Crystal  Space group  Functional  CBM effective mass [mₑ]
In2Sb2TeSe5  Pm  HSE06+D3(BJ)  0.17